DFT results

## Ga5P3Se2S (Pmm2)
HSE results
calculated least direct gap: 2.41 eV

## LiLu(NO₃)₃Cl (#1)
GW (G0W0 from r2SCAN) results
calculated band gap: 8.33 eV